Calculations on CdAlGe3Si3AsS (space group R3m) (temperature: 300) with Boltzmann equation in r²SCAN yield a directionally averaged lattice contribution to the thermal conductivity at 300 K (DFT, r2SCAN) of 19.6 W/(m·K), a smallest principal value of the lattice thermal conductivity tensor at 300 K from the Boltzmann transport equation with r²SCAN of 8.25 W/(m·K), a max/min LTC anisotropy at 300 K (DFT-r2SCAN + BTE) of 3.06, a mean ratio of phonon line width to phonon frequency at 300 K (DFT-BTE, r2SCAN) of 0.64 % and a relative coherence contribution to the lattice thermal conductivity at 300 K (BTE, r2SCAN) of 0.40 %.

Calculations on In3O (space group P-3m1, no. 164) with r2SCAN yield an E_form of -0.73 eV/atom.

With HSE06, we obtain for Bi2Th2O6Se (space group I4/mmm, no. 139) a cell volume per atom of 16.4 Å³/atom.

Calculations on AsTeI (space group R3m, no. 160) with HSE06+D3, of the electrons alone, at long wavelengths yield a Δn of 1.094 and an index of refraction (n) of 3.824.

With r2SCAN, we obtain for Ti3Be4Si4 (space group Immm) (remark: the magnetic order is undecided) a maximum local magnetic moment of 0.23 μB, a volume magnetization μ_0M of 0.07 T, an absolute spin polarisation at the Fermi level of 22 % and an energy of the lowest non-ferromagnetic order relative to the ferromagnetic state of 4 meV per magnetic atom.

With r²SCANh, we obtain for Li2Hf(CN2)3 (space group R-3c, no. 167) a calculated lowest direct bandgap of 3.79 eV, a calculated SOC-corrected band gap of 3.76 eV, a calculated density of 3.79 g/cc and a ΔE vs. competing phases of -16 meV per atom.

Calculations on CaGa2O4 (space group Pna21) with HSE06 yield a calculated lowest direct bandgap of 4.84 eV and a calculated SOC-corrected band gap of 4.83 eV.

Calculations on BeAlTiO3(BO3) (space group R3, no. 146) with r²SCAN+U yield a cell volume per atom of 8.6 Å³/atom.

Calculations on Ge4SiO4TeSe5 (space group P-4, no. 81) with r²SCAN, of the electrons alone, at long wavelengths yield an index of refraction (n) of 1.859 and a Δn of 0.034.

With r²SCAN+rVV10, we obtain for Hf(SeO3)2 (space group R-3, no. 148) a calculated density of 5.00 g/cc, a ΔE vs. competing phases of 37 meV per atom and an energy of cohesion of 5.05 eV/atom.

With PBE0, we obtain for Cs2MgHfO4 (space group I-4) an E_form of -2.54 eV/atom.

Calculations on fergusonite LaNbO4 (temperature: 600) with Boltzmann equation in r²SCAN yield a directionally averaged lattice contribution to the thermal conductivity at 600 K (DFT, r2SCAN) of 1.73 W/(m·K), a smallest principal value of the lattice thermal conductivity tensor at 600 K from the Boltzmann transport equation with r²SCAN of 1.50 W/(m·K), a max/min LTC anisotropy at 600 K (DFT-r2SCAN + BTE) of 1.27, a mean ratio of phonon line width to phonon frequency at 600 K (DFT-BTE, r2SCAN) of 7.30 % and a relative coherence contribution to the lattice thermal conductivity at 600 K (BTE, r2SCAN) of 37.00 %.

Calculations on Pr3Yb3(BO3)5 (space group P63mc, no. 186) with HSE06 (remark: 4f moments left out) yield a magnetic moment per atom of 0.00 μB per atom.

Calculations on NaY2SeS2 (space group P63/mmc, no. 194) with r2SCAN yield a calculated density of 4.09 g/cc, a ΔE vs. competing phases of 76 meV per atom, an energy of cohesion of 5.02 eV/atom and a density of states at the Fermi energy of 0.39 per eV per atom.

With r²SCAN+rVV10, we obtain for TaS3 (space group P21/m, no. 11) an a-axis plasma frequency of 8.16 eV, a plasma frequency along the b axis of 3.36 eV, a plasma frequency ω_p along c of 1.71 eV and a largest principal plasma frequency of 8.16 eV.

With rev-vdW-DF2, we obtain for GeSe (space group Cmcm) a calculated monolayer E_g,dir − E_g of 0.00 eV, a depth of the highest occupied state below the vacuum level in an isolated layer of 4.52 eV, a vacuum level offset ΔE_vac between the two sides of an isolated layer of 0.00 eV, a calculated band gap increase from bulk to freestanding monolayer of 0.47 eV and an isolated-layer net areal moment density m/A of 0 μB per nm².